Simulation summary

Ba2AuCu (P4/mmm) / DFT (PBEsol) (remark: doubtful) / average Fermi velocity 4.106 10⁵ m/s
AsCu3 (Pm-3m), at 3 GPa / HSE06 hybrid DFT (remark: doubtful) / average Fermi velocity 11.10 10⁵ m/s
CuAg2Pd (I4/mmm) / DFT (PBEsol) (remark: doubtful) / average Fermi velocity 9.803 10⁵ m/s
Mn3Co (Pm-3m) / HSE06 hybrid DFT (remark: doubtful) / average Fermi velocity 5.312 10⁵ m/s
Mg2AuSn (P4/mmm) / r2SCAN meta-GGA / average Fermi velocity 11.28 10⁵ m/s / direction-averaged ω_p 9.147 eV / unscreened plasma energy in the basal plane 9.649 eV / bare c-axis plasma frequency ω_p,c 8.049 eV / ρ_0λ averaged over transport directions 8.684 10⁻¹⁶ Ω m² / basal-plane ρλ 7.924 10⁻¹⁶ Ω m²
PdNiAuIn (Pmmm) / rev-vdW-DF2 (remark: doubtful) / average Fermi velocity 4.006 10⁵ m/s
AuB (P4/nmm), on the lattice of IrB / r2SCAN meta-GGA (remark: doubtful) / average Fermi velocity 6.477 10⁵ m/s
Al2SbAs (P4/mmm), -1.2% uniaxial strain parallel to [110] / DFT-LDA (remark: doubtful) / average Fermi velocity 6.237 10⁵ m/s